Simulation summary

Sn3Si5 in Pmm2 by HSE → theoretical band-gap energy 0.40 eV
orthorhombic intermetallic TaNb<sub>2</sub>MoW<sub>12</sub> in Fmmm, pressurized to 4 GPa by r²SCAN → largest Ta–ligand distance in the first coordination shell 2.753 Å, dilatation ΔV/V -1.336 %
SrTlO6Br in P312 by GGA-PBEsol → theoretical band-gap energy 0.78 eV
RuNi6Cu5 in Immm by r²SCAN → theoretical band-gap energy 0.00 eV
tetragonal CuGa<sub>2</sub>Te<sub>4</sub> (copper gallium telluride) in P-42m by rMS-RPBEl → volume per atom 30.0 Å3/atom
cubic Ti<sub>3</sub>AlN (titanium aluminum nitride) in Pm-3m, uniaxial [001] strain of +3.6%, laterally clamped by GGA-PBEsol → E<sub>strain</sub> 10.13 meV atom⁻¹, axial stress under uniaxial loading (tensile positive) 6.924 GPa
monoclinic Ge<sub>2</sub>HfN<sub>8</sub>Si<sub>3</sub> in Cc by DD-r²SCANH → theoretical direct gap E<sub>g</sub>,dir 5.290 eV
cubic intermetallic CrPt<sub>2</sub>Sn in Fm-3m by GGA-PBEsol (remark: not the ground state) → mass density 14.46 g/cm3, mean NN distance 2.755 Å, a-axis lattice constant 6.363 Å, average distance from the Pt site to its 8 nearest neighbors 2.755 Å
Ag2Bi2ZrO4Se2 in I4/mmm, +1.5% biaxial strain in the (001) plane by GGA-PBEsol → volume per atom 16.5 Å3/atom
orthorhombic Ba<sub>5</sub>SrTi<sub>4</sub>O<sub>14</sub> (barium strontium titanium oxide) in Amm2, pressurized to 3 GPa by LAK (remark: doubtful) → m<sub>h</sub>* (harmonic average over directions) 1.434 m_0
Pd3CuO in Pm-3m by PET-OMat-S (machine-learned potential) → bulk modulus B 134 GPa
hexagonal CHfNbS in P-6m2 by r²SCAN → a-axis lattice constant 3.353 Å, length of lattice vector c 11.70 Å, mass density 9.196 g/cm3, mean NN distance 2.343 Å